With r2SCAN+rVV10, we obtain for a slab model of the monoclinic Hf0.5Zr0.5O2 (010) surface (P21/c, free-standing, 5 cation layers) (Hf and Zr in alternate planes, bare) (remark: this method missed its lab check) a cation interlayer relaxation Δd_1,2 vs. bulk (counted from the surface inward, top and bottom averaged) of -8.2 % and a cation interlayer relaxation Δd_2,3 vs. bulk (counted from the surface inward, top and bottom averaged) of 0.9 %.